First-principles data

With optB88-vdW//r2SCAN+rVV10, we obtain for an inhibitor layer of (3-aminopropyl)triethoxysilane (bound by APTES → SiC7H18NO2* + C2H5O*) on W(110) (clean surface) (1.48 nm² cell) (remark: r2SCAN+rVV10 missed its lab check on layers' densities and losses) a ΔE_rxn per added molecule, 0 → 0.7 nm⁻² of -3.89 eV, a ΔE_rxn per added molecule, 0.7 → 1.3 nm⁻² of -2.54 eV and a ΔE_rxn per added molecule, 1.3 → 2 nm⁻² of 1.51 eV.
Calculations on an inhibitor layer of dichlorodimethylsilane (bound by SiMe2Cl2 → SiC2H5Cl2* + ½ H2) on Ru(0001) (clean surface) (1.57 nm² cell) with RPBE//r2SCAN+rVV10 (remark: r2SCAN+rVV10 missed its lab check on layers' densities and losses; a molecule has in effect broken) yield a ΔE_rxn per added molecule, 0.6 → 1.3 nm⁻² of 0.35 eV and a ΔE_rxn per added molecule, 1.3 → 1.9 nm⁻² of 1.23 eV.
Calculations on an ordered monolayer of the phosphonic acid C8H19O3P (R-PO(OH)2 → RPO3* + H2, R = octyl) on bare (100) surface of TiN with rev-vdW-DF2 (remark: not checked against measurements; a small difference, which magnifies errors) yield a reaction energy ΔE_r per molecule inserted into the monolayer (from 3.20 to 3.74 molecules/nm², negative if downhill) of -1.4 eV and a reaction energy ΔE_r per molecule inserted into the monolayer (from 3.74 to 4.48 molecules/nm², negative if downhill) of -2.6 eV.
Calculations on an ordered monolayer of the thiol C11H24OS (R-SH → RS* + ½ H2, R = 11-hydroxyundecyl) on adsorbate-free Mo(110) surface with r2SCAN+rVV10 on rev-vdW-DF2 geometries (remark: not checked against measurements; a small difference, which magnifies errors) yield a reaction energy ΔE_r per molecule inserted into the monolayer (from 3.58 to 4.09 molecules/nm², negative if downhill) of -3.0 eV and a reaction energy ΔE_r per molecule inserted into the monolayer (from 4.09 to 4.77 molecules/nm², negative if downhill) of -3.5 eV.
With optB88-vdW//r2SCAN+rVV10, we obtain for an inhibitor layer of butanethiol (bound by BuSH + OH* → C4H9S* + H2O) on a-TiO2 slab with 4.1 surface OH per nm² (1.46 nm² cell) (remark: r2SCAN+rVV10 missed its lab check on layers' densities and losses; one patch of a glass that a learned potential made; the full layer is unfavourable at 200 °C and 100 Pa) a ΔE_rxn per added molecule, 2 → 2.7 nm⁻² of 0.03 eV and a ΔE_rxn per added molecule, 2.7 → 3.4 nm⁻² of 0.34 eV.
Calculations on an ordered monolayer of the sulfonic acid C12H26O3S (R-SO3H → RSO3* + ½ H2, R = dodecyl) on adsorbate-free Cu(100) surface with r2SCAN+rVV10 on rev-vdW-DF2 geometries (remark: not checked against measurements; a small difference, which magnifies errors) yield a reaction energy ΔE_r per molecule inserted into the monolayer (from 3.94 to 4.51 molecules/nm², negative if downhill) of -3.1 eV and a reaction energy ΔE_r per molecule inserted into the monolayer (from 4.51 to 5.26 molecules/nm², negative if downhill) of -1.3 eV.
Calculations on an inhibitor layer of butanethiol (bound by BuSH + Cl* → C4H9S* + HCl) on Si(100)-(2×1):Cl with one Cl per dimer atom (1.18 nm² cell) with optB88-vdW//r2SCAN+rVV10 (remark: r2SCAN+rVV10 missed its lab check on layers' densities and losses; this layer may not form) yield a ΔE_rxn per added molecule, 5.1 → 5.9 nm⁻² of 0.38 eV.
Calculations on an inhibitor layer of benzenethiol (bound by PhSH + OH* → C6H5S* + H2O) on a-Al2O3 slab with 7.2 surface OH per nm² (1.11 nm² cell) with HSE06-D3(BJ)//r2SCAN+rVV10 (remark: r2SCAN+rVV10 missed its lab check on layers' densities and losses; one patch of a glass that a learned potential made; the slab has a lower form) yield a ΔE_rxn per added molecule, 0 → 0.9 nm⁻² of -0.48 eV and a ΔE_rxn per added molecule, 0.9 → 1.8 nm⁻² of -0.30 eV.
With r2SCAN+rVV10, we obtain for an inhibitor layer of ethanol (bound by EtOH → C2H5O* + ½ H2) on Co(0001) (clean surface) (1.47 nm² cell) (remark: this method missed its lab check on layers' densities and losses) a ΔE_rxn per added molecule, 4.1 → 4.8 nm⁻² of -0.80 eV, a ΔE_rxn per added molecule, 4.8 → 5.4 nm⁻² of -0.67 eV and a ΔE_rxn per added molecule, 5.4 → 6.1 nm⁻² of 0.05 eV.
Calculations on an ordered monolayer of the thiol C10H5F17S (R-SH → RS* + H*, R = 1H,1H,2H,2H-perfluorodecyl, H* on a surface anion) on HfO2(-111) (monoclinic, clean surface) with r2SCAN+rVV10 on rev-vdW-DF2 geometries (remark: not checked against measurements; a small difference, which magnifies errors; at one density or more, protons moved, so the layer isn't quite the equation's product) yield a reaction energy ΔE_r per molecule inserted into the monolayer (from 2.29 to 3.44 molecules/nm², negative if downhill) of -1.7 eV.
With ωB97M-V//r2SCAN+rVV10, we obtain for an inhibitor layer of CF3C2H4SH (bound by CF3C2H4SH + NH2* → C3H4SF3* + NH3) on a-Si3N4 with an areal density of 4.3 per nm² for NH2 and 4.3 per nm² for NH (1.16 nm² cell) (remark: r2SCAN+rVV10 missed its lab check on layers' densities and losses; one patch of a glass that a learned potential made; the slab has a lower form; this layer may not form) a ΔE_rxn per added molecule, 0 → 0.9 nm⁻² of -0.43 eV, a ΔE_rxn per added molecule, 0.9 → 1.7 nm⁻² of -0.38 eV, a ΔE_rxn per added molecule, 1.7 → 2.6 nm⁻² of -0.40 eV, a ΔE_rxn per added molecule, 2.6 → 3.4 nm⁻² of -0.01 eV and a ΔE_rxn per added molecule, 3.4 → 4.3 nm⁻² of 0.45 eV.
Calculations on an ordered monolayer of the phosphonic acid C11H26NO3P (R-PO(OH)2 → RPO3H* + H*, R = 11-aminoundecyl, H* on a surface anion) on bare (111) surface of Cu2O with BEEF-vdW on rev-vdW-DF2 geometries (remark: not checked against measurements; a non-stoichiometric surface may be more stable; a small difference, which magnifies errors; at one density or more, not every molecule is bonded to the surface; at one density or more, protons moved, so the layer isn't quite the equation's product; at one density or more, includes a rearrangement of the surface) yield a reaction energy ΔE_r per molecule inserted into the monolayer (from 3.23 to 4.84 molecules/nm², negative if downhill) of -1.0 eV.
With rev-vdW-DF2, we obtain for an ordered monolayer of the thiol C18H38S (R-SH → RS* + ½ H2, R = octadecyl) on adsorbate-free Pt(111) surface (remark: not checked against measurements; a small difference, which magnifies errors) a reaction energy ΔE_r per molecule inserted into the monolayer (from 3.75 to 4.28 molecules/nm², negative if downhill) of -2.3 eV and a reaction energy ΔE_r per molecule inserted into the monolayer (from 4.28 to 5.00 molecules/nm², negative if downhill) of -1.6 eV.
Calculations on an ordered monolayer of the carboxylic acid C13H26O2 (R-COOH → RCOO* + H*, R = dodecyl, H* on a surface anion) on ZrO2(-111) (monoclinic, clean surface) with rev-vdW-DF2 (remark: not checked against measurements; a small difference, which magnifies errors) yield a reaction energy ΔE_r per molecule inserted into the monolayer (from 2.25 to 4.51 molecules/nm², negative if downhill) of -2.5 eV.
With rev-vdW-DF2//r2SCAN+rVV10, we obtain for an inhibitor layer of CF3COOH (bound by CF3COOH + OH* → C2O2F3* + H2O) on methyl-functionalized amorphous SiO2 (model of SiOCH) with 2.8 Si-CH3/nm² and 1.4 OH/nm² (1.45 nm² cell) (remark: r2SCAN+rVV10 missed its lab check on layers' densities and losses; another form might fill its gaps; one patch of a glass that a learned potential made; the slab may have a lower form; this layer may not form) a ΔE_rxn per added molecule, 0 → 0.7 nm⁻² of 0.03 eV and a ΔE_rxn per added molecule, 0.7 → 1.4 nm⁻² of 0.91 eV.
Calculations on an inhibitor layer of aniline (bound by aniline + OH* → C6H6N* + H2O) on amorphous MoO3 with 4.1 OH per nm² (a model of molybdenum's native oxide) (1.46 nm² cell) with optB88-vdW//r2SCAN+rVV10 (remark: r2SCAN+rVV10 missed its lab check on layers' densities and losses; one patch of a glass that a learned potential made; this layer may not form) yield a ΔE_rxn per added molecule, 0 → 0.7 nm⁻² of -0.19 eV, a ΔE_rxn per added molecule, 0.7 → 1.4 nm⁻² of 0.03 eV, a ΔE_rxn per added molecule, 1.4 → 2 nm⁻² of -0.15 eV, a ΔE_rxn per added molecule, 2 → 2.7 nm⁻² of -0.09 eV and a ΔE_rxn per added molecule, 2.7 → 3.4 nm⁻² of 0.53 eV.